Simulation summary

Formula, System, Method, Remark, ΔEB(Zr 3d) relative to the same atom in the defect-free system [eV], "Zr 3d chemical shift due to initial-state effects, relative to the same atom in the defect-free system [eV]", Final-state relaxation contribution to the Zr 3d BE shift vs. the same atom with no defect [eV]
o-Hf0.5Zr0.5O2(100) on a-SiO2, Zr atom (bonded to 6 O at 2.07 to 2.59 Å; 2.0 Å from the defect's centre; 6.1 Å into the orthorhombic Hf0.5Zr0.5O2 from the interface) at an O vacancy (charge -2; 4.5 Å into the orthorhombic Hf0.5Zr0.5O2 from the interface) in a stack, PBEsol ΔSCF on HSE06 geometries, atoms' shifts narrowly missed their lab check; one small model of the interface; the alloy is an ordered stand-in, -1.99, -1.08, -0.91